## tetragonal Th2Cu2Sn (P4/mbm), (3 0 1) face
r2SCAN results
E_vac − EF: 3.30 eV

## orthorhombic TaPt3 (Pmmn), (0 0 1) face
r2SCAN results
E_vac − EF: 5.24 eV